DFT results

Q: What does DFT-r2SCAN give for tetragonal CaZrPt (#129)?
A: The bulk modulus is 72 GPa.

Task: estimate the DFT-r2SCAN result for hexagonal BaAg4Al (#187).
Answer: states at the Fermi level 0.48 per eV per atom